## Hf-for-Si substitution near the HfO2/Si(001) interface, 8.1 Å into the Si from interface 2, the lower (001) face of Si against HfO2, at a site bonded to 4 Si
HISS results
remark: one site in one model; shallow levels aren't counted; includes a wider rearrangement of the stack; its depth differs with its charge
equilibrium charge state at EF = E_VBM of Si: 2 e
charge state of lowest formation energy at the Si conduction band minimum: 0.00 e

## Si vacancy near the Si3N4/Si(001) interface, 1.2 Å into the Si from interface 1
TASK results
remark: one site in one model; shallow levels aren't counted; includes a wider rearrangement of the stack; the carrier is trapped on other atoms nearby; its rebonding leaves an atom further out short of a bond
equilibrium charge state at EF = E_VBM of Si: 0.00 e
charge state of lowest formation energy at the Si conduction band minimum: -2 e

## Ge on Si's site near the interface of HfO2/SiO2 on Si(001), 0.7 Å into the amorphous SiO2 from interface 2, the first interface of SiO2 with HfO2, at a site bonded to 4 O
DFT-HSE06 results
remark: one site in one model; shallow levels aren't counted; includes a wider rearrangement of the stack
equilibrium charge state at EF = E_VBM of Si: 0.00 e
charge state of lowest formation energy at the Si conduction band minimum: -2 e